DFT results

## Co4GaMn3 [I4/mmm]
r2SCAN meta-GGA results
in-plane strain for the best match to the MgO(001) substrate without symmetry breaking: 5.0 %
minimum matching area on MgO(001) within 2% lattice mismatch: 71 Å²
lattice mismatch strain with MgO(001) for the best simple match that retains symmetry: 5.0 %
epitaxial strain on MgO(001) (best simple match): 5.0 %